Simulation summary

Formula, Symmetry, Case, Theory, Remark, Magnetic moment [μB/atom]
ZrV2S4Se2, P-3m1, -0.75% biaxial strain in the (0001) plane, HISS, -, 0.25
hexagonal Gd2O3, P-3m1, [1-100]–[0001] shear strain: +3.38%, DD-r2SCANH, -, 2.80
Zr-Fe compound Zr2Fe, Cmcm, -, PBEsol, -, 0.03
Ti3VCr2N6 (titanium vanadium chromium nitride), C2/m, -, PBEsol, doubtful, 0.18
Zr-V-Fe compound Zr2VFe3, R-3m, -, HSE06, doubtful, 0.75
Fe-Ga-Pb compound Fe3GaPb2, P6/mmm, -, LAK, -, 0.00
La-Co-Ag compound LaCo2Ag, P4/mmm, -, HSE12s, -, 0.65
TiCu2Al2, I4/mmm, -, PBEsol, -, 0.15
Co-Ir-Ni-Cu compound CoIrNi2Cu8, I4/mmm, -, r2SCAN+rVV10, -, 0.24
LiRh2NiC (lithium rhodium nickel carbide), P4/mmm, with the lattice vectors of MgRh2NiC, MS1, -, 0.17
Eu2O2Se, P-3m1, "ε_[11-20] = -2%, uniaxial", SCAN+rVV10, -, 2.40
Fe3Al2Ge (iron aluminum germanide), P-3m1, -, LDA, -, 0.17